First-principles data

compound & case & functional & remark & Et − Ev (-1/-2), a-InGa3Zn2O8 [eV] & thermodynamic transition level (-1/-2), energy below the conduction band minimum of amorphous InGa3Zn2O8 [eV] & Et − Ev (-1/-2), a-HfO2 [eV] & thermodynamic transition level (-1/-2), energy below the conduction band minimum of amorphous HfO2 [eV] \\
\hline
oxygen interstitial close to the amorphous HfO2/amorphous InGa3Zn2O8 interface & 0.1 Å deep in a-HfO2 from interface 2, 1 In + 2 O bonded in charge state +2, 2 Ga + 1 In + 1 Zn bonded in charge state -2 & HSE06 & one site in one model; a metastable level; the defect moves or rebonds away from this site; this method missed its lab check & 1.59 & 1.27 & 1.46 & 4.10 \\